Computed values

compound  space group  system  theory  result
yttrium(III) iodide (YI3)  R-3, #148  sheet, 1-layer slab  rev-vdW-DF2  cleavage energy 0.18 J/m2
Cu4Zn2Si2S6TeSe  Pm, #6  -  DFT-HSE06  calculated band gap 1.62 eV
Ti5MoSi4  P4/m  -  DFT-PBEsol  volume per atom 14.6 Å³/atom
W2V2S5Se3  P3m1  Ta substituting for W (site 2 of 2), 1 in 6  HSE06+D3(BJ)  net magnetic moment of the simulation cell (spin only) 6.053 Bohr magnetons; largest single-site spin moment (m_max) 1.207 Bohr magnetons